Calculated properties

RPBE on r2SCAN geometries predicts that substitutional calcium on the molybdenum site in Mo3 Si1 (space group Pm-3n) (rich limits from the elemental reference phases or the onset of spontaneous vacancy formation, neglecting secondary compound phases) (remark: not checked against measurements) has a Ca impurity formation energy in the Mo-rich limit, referenced to bulk Ca of 2.93 eV and a Ca impurity formation energy in the Si-rich limit, referenced to bulk Ca of 2.53 eV.
r2SCAN gives ruthenium interstitial in amorphous TeO2 (charge state q = 0, lowest-energy site per supercell, averaged over supercells) (remark: not checked against measurements; a learned potential made the glass) a dissolution energy relative to bulk Ru of 1.26 eV and a solution energy relative to an isolated Ru atom of -5.01 eV.
HSE06 on r2SCAN geometries predicts that an added Sn atom in a-SiCN:H (H content 21 at.%) (+1 charge state, Fermi level at the middle of the gap, averaged over supercells using the most stable site in each) (remark: not checked against measurements; the glass is a bond-switching model; the guest binds to a flaw of the glass in some cells; the glass settled further in some cells; charge or spin leaves the guest in some cells) has a solution energy relative to an isolated Sn atom of -0.51 eV.
DD-PBE0 on r2SCAN geometries gives rhodium interstitial in amorphous Nb2O5 (charge state q = 0, lowest-energy site per supercell, averaged over supercells) (remark: not checked against measurements; a learned potential made the glass; an electronic state is unsure; the glass settled further in some cells) a solution energy relative to an isolated Rh atom of -2.75 eV.